Computed values

Calculations on the reaction Mo(CO)6 → Mo(CO)5* + CO on TiN(111) fully covered by NH groups sitting where the next N atoms would be (cell footprint 0.93 nm²) with rev-vdW-DF2//r2SCAN+rVV10 (remark: r2SCAN+rVV10 missed its lab check on barriers; a lower path may exist) yield an E_TS − E_IS, with the adsorbed state as initial state (IS) of 1.30 eV and a transition-state energy relative to the separated reactants of 0.93 eV.

Calculations on the reaction RuO4 → RuO4 (which only trades O with the surface, and is left with no bond to it) on Cl-terminated α-cristobalite SiO2(101) (4.9 Cl/nm²) (cell footprint 1.63 nm²) with HSE06-D3(BJ)//r2SCAN+rVV10 (remark: r2SCAN+rVV10 missed its lab check on barriers; its electronic state is in doubt) yield an E_TS − E_IS, with the adsorbed state as initial state (IS) of 2.91 eV and a transition-state energy relative to the separated reactants of 2.47 eV.

Calculations on the reaction O-H* + CoCp2 → O-Co(C5H5)* + CpH (CoCp2 = bis(cyclopentadienyl)cobalt) on OH-terminated amorphous HfO2 (6.7 OH nm⁻²) (cell footprint 1.19 nm²) with HSE06-D3(BJ)//r2SCAN+rVV10 (remark: r2SCAN+rVV10 missed its lab check on barriers; a spin crossing wasn't calculated; its electronic state is in doubt; one patch of a glass that a learned potential made) yield an E_TS − E_IS, with the adsorbed state as initial state (IS) of 1.55 eV and a transition-state energy relative to the separated reactants of 0.28 eV.

Calculations on the reaction N-H* + HfCp(NMe2)3 → N-Hf(NMe2)3* + CpH (HfCp(NMe2)3 = (cyclopentadienyl)tris(dimethylamido)hafnium) on a-Si3N4 slab terminated by NH2 (4.3 nm⁻²) and NH (4.3 nm⁻²) (cell footprint 1.16 nm²) with ωB97M-V//r2SCAN+rVV10 (remark: r2SCAN+rVV10 missed its lab check on barriers; a lower, reacted state exists; crowded by its periodic images; its edge-sharing tetrahedra may be unusually reactive; one patch of a glass that a learned potential made; the slab has a lower form) yield an E_TS − E_IS, with the adsorbed state as initial state (IS) of 1.61 eV.